DFT results

| Compound | Functional | Remark | Result |
|---|---|---|---|
| W–Zr glass (76 at.% W and 24 at.% Zr) | r2SCAN meta-GGA | a learned potential made the glass; some cells are partly ordered; this method failed its lab check | total thermal conductivity κ<sub>tot</sub> at T = 300 K 5.55 W/m-K; electronic contribution to the thermal conductivity at 300 K 4.99 W/m-K; vibrational contribution to the thermal conductivity at 300 K 0.56 W/m-K |
| amorphous As–Te (45 at.% As and 55 at.% Te) | r2SCAN+rVV10 | a learned potential made the glass; this method failed its lab check; its conductivities tend to be low | k<sub>AF</sub> (T = 600 K) 0.142 W/m-K |
| amorphous As41Te59 | r2SCAN+rVV10 | a learned potential made the glass; this method failed its lab check; its conductivities tend to be low | Allen–Feldman (AF) thermal conductivity at T = 300 K 0.129 W/m-K; thermal diffusivity α at 300 K 0.105 mm²/s |
| amorphous Si<sub>0.167</sub>C<sub>0.833</sub>:H (22 at.% H, density 2.106 g/cm³) | r2SCAN+rVV10 | a learned potential made the glass | scalar pressure P 1.1 GPa |
| amorphous Al58Hf30La12 oxide | r2SCAN meta-GGA | a learned potential made the glass | dielectric constant κ (static) 13.711 |
| amorphous SiZrON (28.6 at.% Si, 5.5 at.% Zr, 61.3 at.% O and 4.6 at.% N) | r2SCAN meta-GGA | a learned potential made the glass | dielectric constant κ (static) 5.102 |
| amorphous Ti61Zr39 oxide | r2SCAN+rVV10 | a learned potential made the glass; this method failed its lab check; its conductivities tend to be low | Allen–Feldman (AF) thermal conductivity at T = 300 K 1.12 W/m-K; thermal diffusivity α at 300 K 0.430 mm²/s |
| amorphous As–Se (43 at.% As and 57 at.% Se) | r2SCAN+rVV10 | a learned potential made the glass | phonon heat capacity C<sub>v</sub>(500 K) in the harmonic approximation 0.317 kJ/(kg K); phonon heat capacity C<sub>v</sub>(600 K) in the harmonic approximation 0.319 kJ/(kg K) |